When m-Nb12O29 is calculated with r2SCAN, the shear modulus μ is 63 GPa and the elastic modulus (E) is 168 GPa. We ran r2SCAN on CoMnSi4 (P4/mmm, no. 123) and found that its shear modulus μ is 132 GPa and its elastic modulus (E) is 320 GPa. We ran r2SCAN on Sr3PdO4 (Pmmm) and found that its shear modulus μ is 62 GPa and its elastic modulus (E) is 156 GPa. We ran r2SCAN on La3Si4 (Immm, no. 71) and found that its shear modulus μ is 49 GPa and its elastic modulus (E) is 121 GPa. When half-Heusler LiCdP (F-43m) is calculated with r2SCAN+rVV10, the shear modulus μ is 41 GPa and the elastic modulus (E) is 100 GPa. We ran r2SCAN on CuSrGe (P6_3/mmc, no. 194) and found that its shear modulus μ is 28 GPa and its elastic modulus (E) is 72 GPa. We ran r2SCAN on Zn6Cu2Ni5 (I-43m, no. 217) and found that its shear modulus μ is 56 GPa and its elastic modulus (E) is 150 GPa. We ran r2SCAN on Al2InBeAsSe4 (P1, no. 1) and found that its shear modulus μ is 28 GPa and its elastic modulus (E) is 71 GPa.